Computed values

Crystal	Space group	Functional	Result
Ti5CN4	Immm	r2SCAN	3d-projected electron count per Ti site in the occupied bands 2.5; EF-referenced center of mass of the occupied Ti 3d partial DOS -4.06 eV; 2p-projected electron count per C site in the occupied bands 3.4; EF-referenced center of mass of the occupied C 2p partial DOS -3.94 eV; 2p-projected electron count per N site in the occupied bands 4.2; EF-referenced center of mass of the occupied N 2p partial DOS -5.42 eV
Cr2Ni3Rh3	Pmmm, orthorhombic	r2SCAN	3d-projected electron count per Cr site in the occupied bands 4.9; EF-referenced center of mass of the occupied Cr 3d partial DOS -2.44 eV; 3d-projected electron count per Ni site in the occupied bands 8.7; EF-referenced center of mass of the occupied Ni 3d partial DOS -2.19 eV; 4d-projected electron count per Rh site in the occupied bands 8.3; EF-referenced center of mass of the occupied Rh 4d partial DOS -3.17 eV
KZnScS3	Cmcm, orthorhombic	r2SCAN	3p-projected electron count per K site in the occupied bands 6.0; occupied K 3p band center relative to the valence band maximum -13.16 eV; 3d-projected electron count per Zn site in the occupied bands 10; occupied Zn 3d band center relative to the valence band maximum -6.30 eV; 3d-projected electron count per Sc site in the occupied bands 1.6; 3p-projected electron count per S site in the occupied bands 5.0
K3Ag3Nb2S8	C2/c, monoclinic	r2SCAN+rVV10	3p-projected electron count per K site in the occupied bands 6.0; occupied K 3p band center relative to the valence band maximum -13.37 eV; 4d-projected electron count per Ag site in the occupied bands 9.7; occupied Ag 4d band center relative to the valence band maximum -3.61 eV; 4d-projected electron count per Nb site in the occupied bands 4.0; 3p-projected electron count per S site in the occupied bands 4.7
Sr2ScWO6	P-1, triclinic	r2SCAN+U	3d-projected electron count per Sc site in the occupied bands 1.3; occupied Sc 3d band center relative to the valence band maximum -4.77 eV; 5d-projected electron count per W site in the occupied bands 3.3; occupied W 5d band center relative to the valence band maximum -5.46 eV; 2p-projected electron count per O site in the occupied bands 5.1; occupied O 2p band center relative to the valence band maximum -4.26 eV
SrTiGe2O7	C2, monoclinic	r2SCAN	2p-projected electron count per O site in the occupied bands 5.0; occupied O 2p band center relative to the valence band maximum -2.19 eV
CsKMoF6	P-31c	r2SCAN+U	5p-projected electron count per Cs site in the occupied bands 6.0; occupied Cs 5p band center relative to the valence band maximum -6.85 eV; 3p-projected electron count per K site in the occupied bands 6.0; occupied K 3p band center relative to the valence band maximum -12.09 eV; 4d-projected electron count per Mo site in the occupied bands 3.4; occupied Mo 4d band center relative to the valence band maximum -3.79 eV
Y2TiVO6	P21/c, monoclinic	r2SCAN+U	2p-projected electron count per O site in the occupied bands 5.0; occupied O 2p band center relative to the valence band maximum -4.96 eV
Sc2Rh3Si	R-3m, rhombohedral	r2SCAN	3d-projected electron count per Sc site in the occupied bands 1.7; EF-referenced center of mass of the occupied Sc 3d partial DOS -2.41 eV; 4d-projected electron count per Rh site in the occupied bands 8.4; EF-referenced center of mass of the occupied Rh 4d partial DOS -2.91 eV; 3p-projected electron count per Si site in the occupied bands 2.9; EF-referenced center of mass of the occupied Si 3p partial DOS -4.16 eV
Ba3As2P4O16	C2/c, monoclinic	r2SCAN	5p-projected electron count per Ba site in the occupied bands 5.9; occupied Ba 5p band center relative to the valence band maximum -10.00 eV; 4s-projected electron count per As site in the occupied bands 1.5; occupied As 4s band center relative to the valence band maximum -7.17 eV; 4p-projected electron count per As site in the occupied bands 1.6; occupied As 4p band center relative to the valence band maximum -4.30 eV
CoSn4	Fdd2, orthorhombic	r2SCAN	3d-projected electron count per Co site in the occupied bands 8.1; EF-referenced center of mass of the occupied Co 3d partial DOS -1.45 eV; 5s-projected electron count per Sn site in the occupied bands 1.6; EF-referenced center of mass of the occupied Sn 5s partial DOS -6.88 eV; 5p-projected electron count per Sn site in the occupied bands 2.4; EF-referenced center of mass of the occupied Sn 5p partial DOS -3.00 eV
In7IrVO8	F-43m, cubic	r2SCAN	5s-projected electron count per In site in the occupied bands 0.9; occupied In 5s band center relative to the valence band maximum -5.25 eV; 5p-projected electron count per In site in the occupied bands 1.1; occupied In 5p band center relative to the valence band maximum -4.18 eV; 5d-projected electron count per Ir site in the occupied bands 8.2; occupied Ir 5d band center relative to the valence band maximum -2.41 eV
Ag3ReBr6Cl2	C2/m, monoclinic	r2SCAN+rVV10	4d-projected electron count per Ag site in the occupied bands 9.8; EF-referenced center of mass of the occupied Ag 4d partial DOS -2.78 eV; 5d-projected electron count per Re site in the occupied bands 5.2; EF-referenced center of mass of the occupied Re 5d partial DOS -3.26 eV; 4p-projected electron count per Br site in the occupied bands 5.3; EF-referenced center of mass of the occupied Br 4p partial DOS -2.85 eV
La2ScGaO6	P21/c, monoclinic	r2SCAN	5d-projected electron count per La site in the occupied bands 1.1; occupied La 5d band center relative to the valence band maximum -2.23 eV; 4f-projected electron count per La site in the occupied bands 0.2; occupied La 4f band center relative to the valence band maximum -1.38 eV; 3d-projected electron count per Sc site in the occupied bands 1.2; occupied Sc 3d band center relative to the valence band maximum -2.25 eV
La2Zn2I	R-3m, rhombohedral	r2SCAN+rVV10	5d-projected electron count per La site in the occupied bands 2.6; EF-referenced center of mass of the occupied La 5d partial DOS -1.92 eV; 4f-projected electron count per La site in the occupied bands 0.2; EF-referenced center of mass of the occupied La 4f partial DOS -1.48 eV; 3d-projected electron count per Zn site in the occupied bands 9.9; EF-referenced center of mass of the occupied Zn 3d partial DOS -7.18 eV
ScPd4Ag	C2/m, monoclinic	r2SCAN	3d-projected electron count per Sc site in the occupied bands 1.6; EF-referenced center of mass of the occupied Sc 3d partial DOS -2.68 eV; 4d-projected electron count per Pd site in the occupied bands 9.4; EF-referenced center of mass of the occupied Pd 4d partial DOS -2.57 eV; 4d-projected electron count per Ag site in the occupied bands 9.8; EF-referenced center of mass of the occupied Ag 4d partial DOS -4.86 eV
ZrFe6Sn6	P6/mmm, hexagonal	r2SCAN	5p-projected electron count per Sn site in the occupied bands 2.9; EF-referenced center of mass of the occupied Sn 5p partial DOS -3.75 eV
CaNi2Si	R-3m	r2SCAN	3d-projected electron count per Ni site in the occupied bands 9.0; EF-referenced center of mass of the occupied Ni 3d partial DOS -2.03 eV; 3p-projected electron count per Si site in the occupied bands 3.5; EF-referenced center of mass of the occupied Si 3p partial DOS -3.60 eV
V2MoTe5Se	Cm	r2SCAN+rVV10	3d-projected electron count per V site in the occupied bands 3.9; occupied V 3d band center relative to the valence band maximum -1.62 eV; 4d-projected electron count per Mo site in the occupied bands 5.3; occupied Mo 4d band center relative to the valence band maximum -2.52 eV; 5s-projected electron count per Te site in the occupied bands 1.8; occupied Te 5s band center relative to the valence band maximum -11.21 eV
Sr2Cu2CoO2S2	I4/mmm, tetragonal	r2SCAN	3p-projected electron count per S site in the occupied bands 5.2; occupied S 3p band center relative to the valence band maximum -3.91 eV
CuMg(SeO4)2	P21/c	r2SCAN+U	3d-projected electron count per Cu site in the occupied bands 9.2; occupied Cu 3d band center relative to the valence band maximum -3.01 eV; 4p-projected electron count per Se site in the occupied bands 1.4; occupied Se 4p band center relative to the valence band maximum -5.56 eV; 2p-projected electron count per O site in the occupied bands 5.0; occupied O 2p band center relative to the valence band maximum -2.47 eV
Rb3NaCe3S8	R-3m	r2SCAN+rVV10	4p-projected electron count per Rb site in the occupied bands 6.0; occupied Rb 4p band center relative to the valence band maximum -10.26 eV; 5d-projected electron count per Ce site in the occupied bands 2.1; 4f-projected electron count per Ce site in the occupied bands 1.0; occupied Ce 4f band center relative to the valence band maximum -0.76 eV; 3p-projected electron count per S site in the occupied bands 4.7
Ag8Zn2Sn	C2/m, monoclinic	r2SCAN	5p-projected electron count per Sn site in the occupied bands 3.4; EF-referenced center of mass of the occupied Sn 5p partial DOS -3.00 eV
CaCdSnCl6	P-31c, trigonal	r2SCAN+rVV10	4d-projected electron count per Cd site in the occupied bands 10; occupied Cd 4d band center relative to the valence band maximum -7.53 eV; 5s-projected electron count per Sn site in the occupied bands 2.0; occupied Sn 5s band center relative to the valence band maximum -4.35 eV; 5p-projected electron count per Sn site in the occupied bands 1.2; 3p-projected electron count per Cl site in the occupied bands 5.6
Ge2ON2	Cc	r2SCAN	4s-projected electron count per Ge site in the occupied bands 0.8; occupied Ge 4s band center relative to the valence band maximum -9.44 eV; 4p-projected electron count per Ge site in the occupied bands 1.1; occupied Ge 4p band center relative to the valence band maximum -4.32 eV; 2p-projected electron count per O site in the occupied bands 5.0; occupied O 2p band center relative to the valence band maximum -2.82 eV
Rh2PtSb	P4/mmm, tetragonal	r2SCAN	4d-projected electron count per Rh site in the occupied bands 8.4; EF-referenced center of mass of the occupied Rh 4d partial DOS -2.70 eV; 5d-projected electron count per Pt site in the occupied bands 9.0; EF-referenced center of mass of the occupied Pt 5d partial DOS -3.82 eV; 5s-projected electron count per Sb site in the occupied bands 1.6; EF-referenced center of mass of the occupied Sb 5s partial DOS -10.46 eV
Mg2NbRh4In	P4/mmm, tetragonal	r2SCAN	4d-projected electron count per Nb site in the occupied bands 4.0; EF-referenced center of mass of the occupied Nb 4d partial DOS -3.56 eV; 4d-projected electron count per Rh site in the occupied bands 8.5; EF-referenced center of mass of the occupied Rh 4d partial DOS -2.92 eV; 5s-projected electron count per In site in the occupied bands 1.2; EF-referenced center of mass of the occupied In 5s partial DOS -6.91 eV
Sc3Te2S2	C2/m	r2SCAN	3d-projected electron count per Sc site in the occupied bands 1.8; EF-referenced center of mass of the occupied Sc 3d partial DOS -3.46 eV; 5s-projected electron count per Te site in the occupied bands 1.8; EF-referenced center of mass of the occupied Te 5s partial DOS -11.62 eV; 5p-projected electron count per Te site in the occupied bands 4.6; EF-referenced center of mass of the occupied Te 5p partial DOS -3.10 eV
La3Ru	Pnma, orthorhombic	r2SCAN	5d-projected electron count per La site in the occupied bands 2.2; EF-referenced center of mass of the occupied La 5d partial DOS -1.47 eV; 4f-projected electron count per La site in the occupied bands 0.2; EF-referenced center of mass of the occupied La 4f partial DOS -1.55 eV; 4d-projected electron count per Ru site in the occupied bands 7.3; EF-referenced center of mass of the occupied Ru 4d partial DOS -2.16 eV
CaPd2Zn4	P42/mnm, tetragonal	r2SCAN	4d-projected electron count per Pd site in the occupied bands 9.6; EF-referenced center of mass of the occupied Pd 4d partial DOS -3.22 eV; 3d-projected electron count per Zn site in the occupied bands 10; EF-referenced center of mass of the occupied Zn 3d partial DOS -7.43 eV
SrZn2(AsO4)2	P21/c, monoclinic	r2SCAN	3d-projected electron count per Zn site in the occupied bands 9.9; occupied Zn 3d band center relative to the valence band maximum -3.72 eV; 4s-projected electron count per As site in the occupied bands 0.5; occupied As 4s band center relative to the valence band maximum -8.28 eV; 4p-projected electron count per As site in the occupied bands 1.2; occupied As 4p band center relative to the valence band maximum -4.49 eV
Cs2YF5	P4/mmm, tetragonal	r2SCAN	5p-projected electron count per Cs site in the occupied bands 5.9; occupied Cs 5p band center relative to the valence band maximum -4.71 eV; 4d-projected electron count per Y site in the occupied bands 1.0; occupied Y 4d band center relative to the valence band maximum -1.69 eV; 2p-projected electron count per F site in the occupied bands 5.7; occupied F 2p band center relative to the valence band maximum -0.77 eV